formula	case	functional	remark	(-1/-2) charge transition level above the VBM of amorphous HfO$_2$ [eV]	trap depth below the conduction band of amorphous HfO$_2$, -1/-2 transition [eV]	(-2/-3) charge transition level above the Si VBM [eV]	thermodynamic transition level (-2/-3), energy below the conduction band minimum of Si [eV]	(-2/-3) charge transition level above the VBM of amorphous HfO$_2$ [eV]	trap depth below the conduction band of amorphous HfO$_2$, -2/-3 transition [eV]
single Si vacancy in the near-interface region of HfO$_2$ on (001)-oriented Si	0.3 Å into the Si from interface 2, the lower (001) face of Si against HfO2, at a site bonded to 2 O + 2 Si	HSE06	one site in one model; one charge is only metastable; includes a wider rearrangement of the stack; not converged with the cell's size; this method missed its lab check	4.17	1.38	2.12	-1.00	4.99	0.56